Simulation summary

| formula | symmetry | case | functional | result |
|---|---|---|---|---|
| Zn6TiMg | #123 | neutral antisite Zn on the Mg sublattice, 32-atom host supercell | r²SCAN | density of states within about 0.4 eV of the Fermi level 0.512 states/eV per atom |
| In3RhCa2 | #166 | neutral antisite In on the Rh sublattice, 24-atom host supercell | OFR2 | density of states within about 0.4 eV of the Fermi level 0.482 states/eV per atom |
| PdGaF6 | P-1 | neutral F vacancy (site 3 of 3), 32-atom cell | GGA-PBEsol | density of states within about 0.4 eV of the Fermi level 0.369 states/eV per atom |
| Sc5As4S | #87 | P-for-As substitution, 1 in every 16 substituted | r²SCAN | density of states within about 0.4 eV of the Fermi level 0.235 states/eV per atom |
| PtRhCa6 | #163 | neutral vacancy on the Pt sublattice, 32-atom host supercell | HSE | density of states within about 0.4 eV of the Fermi level 0.497 states/eV per atom |
| CrScO4 | #141 | vanadium-for-Cr substitution, 1 in every 6 substituted | DFT-LDA | density of states within about 0.4 eV of the Fermi level 0.357 states/eV per atom; spin polarisation near the Fermi level 80.63 %; net spin moment of the cell 4.749 μB; largest spin moment on one atom 0.819 μB |
| Cr3V3Ge2 | #155 | - | r²SCAN | density of states within about 0.4 eV of the Fermi level 0.543 states/eV per atom |
| Pd2Te3 | #166 | neutral Pd self-interstitial, 35-atom host supercell | GGA-PBEsol | density of states within about 0.4 eV of the Fermi level 0.523 states/eV per atom |